First-principles data

At the r2SCAN with HSE06's shift level, melt-quenched amorphous Nb0.71Te0.29O2.355 (remark: a learned potential made the glass) shows a calculated Tauc gap of 3.920 eV and a refractive index at 633 nm of 2.181.
At the r2SCAN with HSE06's shift level, melt-quenched amorphous In12Si37Te51 (remark: a learned potential made the glass; this method failed a lab check: Tauc gap, between like materials) shows a calculated Tauc gap of 1.017 eV.